Q: What does DFT-r2SCAN give for La₃MgPd₈ (R3m)?
A: The occupation n_5d per La atom is 2.2, the E_F-referenced center of mass of the occupied La 5d partial DOS is -2.81 eV, the occupation n_4f per La atom is 0.2, the E_F-referenced center of mass of the occupied La 4f partial DOS is -2.40 eV, the occupation n_4d per Pd atom is 9.3 and the E_F-referenced center of mass of the occupied Pd 4d partial DOS is -3.05 eV.

Q: What does DFT-r2SCAN give for YZrP (I4/mmm)?
A: The enthalpy of formation is -1.18 eV per atom.

Task: estimate the DFT-r2SCAN result for AuRh(SO₄)₂ (C2/m).
Answer: average Bader volume of Au 27.7 Å3, average Bader volume of Rh 11.8 Å3, average Bader volume of S 3.6 Å3 and average Bader volume of O 14.1 Å3

Task: estimate the DFT-r2SCAN result for B₄PoO₈ (C2/c).
Answer: shortest B–O distance 1.42 Å and shortest Po–O distance 2.10 Å

Task: estimate the r2SCAN+U result for SrCo₃(CO₃)₄ (R3).
Answer: average Bader volume of Sr 16.0 Å3, average Bader volume of Co 9.4 Å3, average Bader volume of C 3.0 Å3 and average Bader volume of O 13.0 Å3

Task: estimate the DFT-r2SCAN result for Pr₂Fe₁₇C₃ (R-3m).
Answer: DOS at E_F 0.46 per eV per atom

Q: What does DFT-r2SCAN give for RbLa₉Ir₄O₂₄ (I4/m)?
A: The average Bader volume of Rb is 23.1 Å3, the average Bader volume of La is 17.9 Å3, the average Bader volume of Ir is 11.3 Å3 and the average Bader volume of O is 12.8 Å3.

Task: estimate the DFT-r2SCAN result for Y3Co4Al12 (P63/mmc).
Answer: Re(ε) at 633 nm 6.2 and ε_2 at 633 nm 26

Q: What does r2SCAN+rVV10 give for RbCaICl₂ (P4/mmm)?
A: The average Bader volume of Rb is 32.7 Å3, the average Bader volume of Ca is 13.0 Å3, the average Bader volume of I is 53.4 Å3 and the average Bader volume of Cl is 37.7 Å3.

Q: What does DFT-r2SCAN give for BaAlSi (P-6m2)?
A: The plasma energy is 3.38 eV, the v_F,rms is 5.16 ×10⁵ m/s, the interconnect figure of merit ρλ is 22.6 ×10⁻¹⁶ Ω m², the minimum plasma frequency is 2.28 eV, the largest principal plasma frequency is 3.81 eV and the ρ_0λ along the best axis is 18.0 ×10⁻¹⁶ Ω m².

Task: estimate the DFT-HSE06 result for Gd₃ONS₂ (C2/m).
Answer: calculated direct band gap 3.10 eV

Task: estimate the r2SCAN+rVV10 result for KNaOsBr₆ (P-31c).
Answer: enthalpy of formation -0.92 eV per atom